| compound | space group | case | functional | surface energy [J/m2] |
|---|---|---|---|---|
| LiMgPtGa | P63mc | (0001) surface | r2SCAN+rVV10 | 0.81 |